| formula | system | theory | remark | soft-mode frequency ωs in the a direction [cm^-1] | polar soft-mode frequency ωSM along b [cm^-1] | soft TO mode frequency for E ∥ c [cm^-1] | ratio of the soft-mode dielectric strength to the ionic permittivity along a | relative contribution of the soft mode to the lattice dielectric constant along b | fractional soft-mode contribution to ε_ion along c |
|---|---|---|---|---|---|---|---|---|---|
| anatase TiO2 co-doped with 1 Ga substituting for Ti and 1 interstitial H per 8 formula units | lowest in energy of the arrangements tried, cell shape and volume relaxed, space group P1, parent anatase cell axes with a ≤ b | r2SCAN+rVV10 | this method missed its lab check | 152 | 149 | 315 | 0.16 | 0.18 | 0.20 |
| W/N co-substituted anatase TiO2 with 1 W on the Ti sublattice and 2 N on the O sublattice per 8 f.u. | configuration: lowest energy found, stress: zero, space group: Cm, axes: ideal anatase with a ≤ b | LDA | the same calculation in r2SCAN+rVV10 missed its lab check | 258 | 201 | 311 | 0.59 | 0.12 | 0.34 |